DFT results

| Crystal | Space group | System | Method | Result |
|---|---|---|---|---|
| Pr2SiO4Te | Pbcm | at 600 K | DFT-r2SCAN | cubic force at classical thermal amplitudes (% of harmonic) 21; % of heat-carrying phonon scattering from 4ph processes 15; coherences' conductivity κ$_C$ as a percentage of total lattice thermal conductivity 21 |
| tetragonal BaLa$_2$Se$_4$ | I$\bar{4}$2d | for T = 600 K | r2SCAN+rVV10 | cubic force at classical thermal amplitudes (% of harmonic) 22; % of heat-carrying phonon scattering from 4ph processes 11; coherences' conductivity κ$_C$ as a percentage of total lattice thermal conductivity 29 |
| cubic NiInCr$_4$Se$_8$ | F$\bar{4}$3m | for T = 300 K | DFT-r2SCAN | cubic force at classical thermal amplitudes (% of harmonic) 18; % of heat-carrying phonon scattering from 4ph processes 7; coherences' conductivity κ$_C$ as a percentage of total lattice thermal conductivity 2 |
| rhombohedral VSiF$_6$ | R$\bar{3}$ | for T = 600 K | r2SCAN+U | cubic force at classical thermal amplitudes (% of harmonic) 20; % of heat-carrying phonon scattering from 4ph processes 28; coherences' conductivity κ$_C$ as a percentage of total lattice thermal conductivity 11 |
| tetragonal EuBi$_2$O$_4$Br | P4/mmm | for T = 600 K | DFT-r2SCAN | cubic force at classical thermal amplitudes (% of harmonic) 22; % of heat-carrying phonon scattering from 4ph processes 18; coherences' conductivity κ$_C$ as a percentage of total lattice thermal conductivity 9 |
| orthorhombic NdMnO$_3$ | - | for T = 600 K | r2SCAN+U | cubic force at classical thermal amplitudes (% of harmonic) 21; % of heat-carrying phonon scattering from 4ph processes 8; coherences' conductivity κ$_C$ as a percentage of total lattice thermal conductivity 18 |
| orthorhombic Ba$_3$Sb$_2$O | Pbam | for T = 300 K | r2SCAN+rVV10 | cubic force at classical thermal amplitudes (% of harmonic) 22; % of heat-carrying phonon scattering from 4ph processes 7; coherences' conductivity κ$_C$ as a percentage of total lattice thermal conductivity 13 |
| orthorhombic MnSiN$_2$ | Pna2$_1$ | for T = 300 K | DFT-r2SCAN | cubic force at classical thermal amplitudes (% of harmonic) 13; % of heat-carrying phonon scattering from 4ph processes 5; coherences' conductivity κ$_C$ as a percentage of total lattice thermal conductivity 0.00 |
| trigonal Bi$_4$In$_2$S$_9$ | P$\bar{3}$c1 | for T = 300 K | r2SCAN+rVV10 | cubic force at classical thermal amplitudes (% of harmonic) 20; % of heat-carrying phonon scattering from 4ph processes 9; coherences' conductivity κ$_C$ as a percentage of total lattice thermal conductivity 34 |
| cubic Ca$_3$Y$_2$Si$_3$O$_{12}$ | Ia$\bar{3}$d | for T = 300 K | DFT-r2SCAN | cubic force at classical thermal amplitudes (% of harmonic) 14; % of heat-carrying phonon scattering from 4ph processes 7; coherences' conductivity κ$_C$ as a percentage of total lattice thermal conductivity 32 |
| CrW2Te2Se4 | Pc | at 300 K | r2SCAN+rVV10 | cubic force at classical thermal amplitudes (% of harmonic) 14; % of heat-carrying phonon scattering from 4ph processes 5; coherences' conductivity κ$_C$ as a percentage of total lattice thermal conductivity 1 |
| orthorhombic BaSi$_2$B$_2$O$_8$ | Pnma | for T = 600 K | DFT-r2SCAN | cubic force at classical thermal amplitudes (% of harmonic) 17; % of heat-carrying phonon scattering from 4ph processes 11; coherences' conductivity κ$_C$ as a percentage of total lattice thermal conductivity 30 |
| BaNb8O14 | Pbam | at 600 K | DFT-r2SCAN | cubic force at classical thermal amplitudes (% of harmonic) 19; % of heat-carrying phonon scattering from 4ph processes 6; coherences' conductivity κ$_C$ as a percentage of total lattice thermal conductivity 19 |
| monoclinic NaCaSiO$_3$(OH) | P2$_1$ | for T = 300 K | DFT-r2SCAN | cubic force at classical thermal amplitudes (% of harmonic) 16; % of heat-carrying phonon scattering from 4ph processes 24; coherences' conductivity κ$_C$ as a percentage of total lattice thermal conductivity 20 |
| orthorhombic Ti$_3$Sn$_7$O$_{20}$ | Cmmm | for T = 600 K | DFT-r2SCAN | cubic force at classical thermal amplitudes (% of harmonic) 20; % of heat-carrying phonon scattering from 4ph processes 8; coherences' conductivity κ$_C$ as a percentage of total lattice thermal conductivity 14 |
| orthorhombic LiMgVO$_4$ | Cmcm | for T = 300 K | DFT-r2SCAN | cubic force at classical thermal amplitudes (% of harmonic) 16; % of heat-carrying phonon scattering from 4ph processes 8; coherences' conductivity κ$_C$ as a percentage of total lattice thermal conductivity 6 |
| tetragonal FeAl$_2$O$_4$ | I4$_1$/amd | for T = 300 K | r2SCAN+U | cubic force at classical thermal amplitudes (% of harmonic) 13; % of heat-carrying phonon scattering from 4ph processes 6; coherences' conductivity κ$_C$ as a percentage of total lattice thermal conductivity 4 |
| FeAuO4 | I41md | at 600 K | r2SCAN+U | cubic force at classical thermal amplitudes (% of harmonic) 19; % of heat-carrying phonon scattering from 4ph processes 19; coherences' conductivity κ$_C$ as a percentage of total lattice thermal conductivity 8 |
| ZnMnInS4 | Imma | at 600 K | DFT-r2SCAN | cubic force at classical thermal amplitudes (% of harmonic) 28; % of heat-carrying phonon scattering from 4ph processes 14; coherences' conductivity κ$_C$ as a percentage of total lattice thermal conductivity 15 |
| La3AgSnS7 | P6_3, hexagonal | at 600 K | DFT-r2SCAN | cubic force at classical thermal amplitudes (% of harmonic) 26; % of heat-carrying phonon scattering from 4ph processes 14; coherences' conductivity κ$_C$ as a percentage of total lattice thermal conductivity 25 |
| monoclinic Ba$_6$Te$_5$S | C2/m | for T = 300 K | r2SCAN+rVV10 | cubic force at classical thermal amplitudes (% of harmonic) 20; % of heat-carrying phonon scattering from 4ph processes 11; coherences' conductivity κ$_C$ as a percentage of total lattice thermal conductivity 7 |
| CsW3Br3Cl4 | P-31c | at 300 K | r2SCAN+U+rVV10 | cubic force at classical thermal amplitudes (% of harmonic) 15; % of heat-carrying phonon scattering from 4ph processes 18; coherences' conductivity κ$_C$ as a percentage of total lattice thermal conductivity 37 |
| triclinic BaLaZnNbO$_6$ | P1 | for T = 300 K | DFT-r2SCAN | cubic force at classical thermal amplitudes (% of harmonic) 15; % of heat-carrying phonon scattering from 4ph processes 8; coherences' conductivity κ$_C$ as a percentage of total lattice thermal conductivity 24 |
| 6H-Ba$_3$Cr$_2$WO$_9$ | P6$_3$/mmc | for T = 600 K | r2SCAN+U | cubic force at classical thermal amplitudes (% of harmonic) 22; % of heat-carrying phonon scattering from 4ph processes 9; coherences' conductivity κ$_C$ as a percentage of total lattice thermal conductivity 15 |
| trigonal Mg$_2$Al$_2$S$_5$ | P$\bar{3}$m1 | for T = 300 K | r2SCAN+rVV10 | cubic force at classical thermal amplitudes (% of harmonic) 18; % of heat-carrying phonon scattering from 4ph processes 6; coherences' conductivity κ$_C$ as a percentage of total lattice thermal conductivity 2 |
| cubic Ga$_7$AlAs$_8$ | F$\bar{4}$3m | for T = 600 K | DFT-r2SCAN | cubic force at classical thermal amplitudes (% of harmonic) 23; % of heat-carrying phonon scattering from 4ph processes 16 |
| monoclinic Ca$_3$WO$_6$ | P2$_1$/c | for T = 300 K | DFT-r2SCAN | cubic force at classical thermal amplitudes (% of harmonic) 16; % of heat-carrying phonon scattering from 4ph processes 18; coherences' conductivity κ$_C$ as a percentage of total lattice thermal conductivity 25 |
| langasite-type Sr$_3$Al$_3$NbSi$_2$O$_{14}$ | - | for T = 600 K | DFT-r2SCAN | cubic force at classical thermal amplitudes (% of harmonic) 20; % of heat-carrying phonon scattering from 4ph processes 24; coherences' conductivity κ$_C$ as a percentage of total lattice thermal conductivity 47 |
| hexagonal VMo$_3$Se$_8$ | P$\bar{6}$m2 | for T = 600 K | r2SCAN+rVV10 | cubic force at classical thermal amplitudes (% of harmonic) 18; % of heat-carrying phonon scattering from 4ph processes 4; coherences' conductivity κ$_C$ as a percentage of total lattice thermal conductivity 0.00 |
| tetragonal MnGaGe | P4/nmm | for T = 300 K | DFT-r2SCAN | cubic force at classical thermal amplitudes (% of harmonic) 21; % of heat-carrying phonon scattering from 4ph processes 11; coherences' conductivity κ$_C$ as a percentage of total lattice thermal conductivity 4 |
| rhombohedral K$_4$HgP$_2$ | R$\bar{3}$m | for T = 300 K | r2SCAN+rVV10 | cubic force at classical thermal amplitudes (% of harmonic) 26; % of heat-carrying phonon scattering from 4ph processes 10; coherences' conductivity κ$_C$ as a percentage of total lattice thermal conductivity 7 |
| tetragonal Ba$_4$SrF$_{10}$ | I4/m | for T = 300 K | DFT-r2SCAN | cubic force at classical thermal amplitudes (% of harmonic) 23; % of heat-carrying phonon scattering from 4ph processes 7; coherences' conductivity κ$_C$ as a percentage of total lattice thermal conductivity 7 |